DFT results

[r2SCAN+rVV10] GaMe3 adsorbed on hydroxylated MgO(111), with 13.1 bridging OH per nm², coverage 1.09 per nm², intact: shortest bond from adsorbate Ga to surface O = 2.06 Å, largest change in Ga-C bond length on adsorption = 0.039 Å